Formula; Symmetry; Method; Result
KTlF₂; R3̄m, No. 166; HSE06; computed energy gap 4.53 eV
TiPN3; Amm2; DD-r²SCANH; computed energy gap 1.95 eV
Li₂LaAs₂; P3̄m1, No. 164; PBE; mean atomic volume 23.3 Å³ per atom
ordered Ba₀.₂₅Sr₀.₇₅HI; P4mm, No. 99; r2SCAN; "dn_avg/dP 112.98 10⁻³ per GPa; largest stress-optical coefficient 98.48 per TPa; maximum acousto-optic figure of merit M_2 for longitudinal waves 467.11 10⁻¹⁵ s³/kg; maximum Brillouin figure of merit n⁷p²/(ρv) 780.2 10⁻⁹ m² s/kg"